r²SCAN gives the (0001) surface of 1T-PdS2 in P-3m1 an ionization potential of 6.13 eV.
r2SCAN+rVV10 gives the (110) surface plane of orthorhombic silicon disulfide in Ibam an ionization potential of 6.47 eV.
Meep, on r2SCAN with the gap of HSE06 predicts that Ga4OSe4 in Amm2 has a wire-grid extinction ratio at 248 nm of 44.9 dB and a wire-grid transmittance at 248 nm of 34 %.
HSE06 predicts that Ba3Ir2O9 in R3m has a frequency of the strongest infrared line in HSE06 of 689 cm⁻¹, a strength of the strongest infrared line in HSE06 of 2423 km/mol per formula unit, a strength per volume of all the infrared lines in HSE06 of 41.19 km/mol per Å³, a share of the strongest infrared line in the strength of all, in HSE06 of 28 % and a highest vibration at Γ, without the longitudinal shift, in HSE06 of 809 cm⁻¹.